Computed values

GdTi₀.₆₂₅V₀.₃₇₅O₃ (Pnma, #62), disordered solid solution; r2SCAN+U; cell volume per atom: 11.8 Å3/atom
Ta₂Ni₃S₈ (Pbam, #55), interstitial S, in the growth environment that most promotes this defect; r2SCAN with HSE06 band edges; defect formation energy with EF halfway between the VBM and CBM: 0.99 eV